First-principles data

| crystal | space group | system | experiment | method | remark | result |
|---|---|---|---|---|---|---|
| ordered Ba0.5Sr0.5Ca2PAs | I4mm | - | - | r2SCAN | - | volume per atom 35.4 A^3/atom |
| Al5Co4Mn | P4/mmm | - | - | SevenNet-0 (machine-learned potential) | without LO-TO splitting | ω_max(Γ) 355 1/cm |
| VCu2NaS4 | P-42m | ε_[110] = +2.4%, uniaxial | - | TM | doubtful | hole effective mass (harmonic mean over directions) 0.858 m0 |
| Mg3Mn3Se2Te4 | Cm | - | - | PBEsol | - | crystallographic density Dx 4.245 g/cm³; mean nearest-neighbour (NN) spacing 2.617 angstrom; length of lattice vector a 16.14 angstrom; b 4.408 angstrom; unit-cell parameter c 10.32 angstrom; cell angle beta (conventional cell) 105.2 deg |
| 1T-MoSe2 | - | at the lattice parameters of NbSe2 | - | rev-vdW-DF2 | - | D(E) averaged from about 0.2 eV below to about 0.2 eV above EF 0.552 states/eV per atom; Fermi-surface average of vF 3.035 10⁵ m/s |
| ordered Hf0.8Zr0.2S1.2Se0.8 | P3m1 | - | - | rev-vdW-DF2 | - | CBM effective mass 0.55 m0 |
| CdPb4SeTe4 | I4/mmm | - | - | PBEsol | - | optical extinction coefficient at a wavelength of 193 nm 1.607 |
| 1T-VTe2 | P-3m1 | spins ferromagnetic | - | LDA | - | D(E) averaged from about 0.4 eV below to about 0.4 eV above EF 0.762 states/eV per atom; highest spin magnetic moment among all atomic sites 0.000 Bohr magnetons |
| YbMn2Ge2 | I4/mmm | -0.8% biaxial strain in the (001) plane | unstrained YbMn2Ge2 (CeAl2Ga2 type, I4/mmm): a = 4.067, c = 10.871 Å | r2SCAN | not the ground state | length of lattice vector a 4.118 angstrom; unit-cell parameter c 10.92 angstrom; crystallographic density Dx 7.680 g/cm³; mean nearest-neighbour (NN) spacing 2.654 angstrom; shortest bond length from Yb to its first coordination sphere 3.173 angstrom; distance from ytterbium to the furthest atom in its first coordination sphere 3.419 angstrom |
| Ag3Ni4Co | P4mm | +1.5% equibiaxial strain in (100) | - | EAM (force field) | - | energy relative to the unstrained structure 2.011 meV/atom; average in-plane stress (tensile positive) 1.504 GPa |
| MgMnNb6 | Pm-3 | - | - | PBEsol | - | B0 174 GPa |
| ScHfNO2 | I212121 | +2% biaxial strain in the (001) plane | - | mBJ | - | CBM effective mass 0.92 m0 |
| MgRuAgIn | P-42m | - | - | r2SCAN | - | crystallographic density Dx 8.530 g/cm³; mean nearest-neighbour (NN) spacing 2.778 angstrom; length of lattice vector a 6.548 angstrom; unit-cell parameter c 6.321 angstrom; Ru-site bond length averaged over the 12 nearest neighbours 2.927 angstrom |
| ReTe2 | P-6m2 | - | - | PBEsol | - | D(E) averaged from about 0.4 eV below to about 0.4 eV above EF 0.779 states/eV per atom |
| C22H12Se4 | P-1 | - | - | rVV10 | without LO-TO splitting | ω_max(Γ) 3110 1/cm |
| C4Cl4S3 | P-1 | - | - | LDA | - | theoretical minimum direct energy gap 1.479 eV |
| NaLaHf2O6 | P4/mmm | - | - | MACE-MPA-0 (machine-learned potential) | - | lowest zone-center optical phonon frequency (negative if imaginary) -71.82 1/cm |
| CdTa2 | I4/mmm | - | - | r2SCAN+SOC | - | volume per atom 18.9 A^3/atom |
| AlNiLa | C2/m | shear strain of +3.38% between the [010] and [100] directions | unstrained AlNiLa (phase not stated): band gap 0 eV (a metal, no gap) | HISS+SOC | - | theoretical band gap 0.00 eV |
| Pt4Cu5Al3 | P3m1 | - | - | EAM (force field) | - | lowest zone-center optical phonon frequency (negative if imaginary) 28.82 1/cm |
| Ag3Pb2BaO6 | C2/m | - | - | PBEsol | - | B0 79 GPa |
| AgAuY | I4mm | - | - | PBEsol | - | crystallographic density Dx 10.73 g/cm³; mean nearest-neighbour (NN) spacing 2.951 angstrom; length of lattice vector a 3.679 angstrom; unit-cell parameter c 9.000 angstrom; Y-site bond length averaged over the 10 nearest neighbours 3.005 angstrom |
| Al3Cu2Ir | P-3m1 | - | - | MACE-MPA-0 (machine-learned potential) | - | volume per atom 13.4 A^3/atom |
| Ru2ScKO6 | P4/mmm | - | - | SevenNet-l3i5 (machine-learned potential) | - | ΔHf -1.45 eV/atom |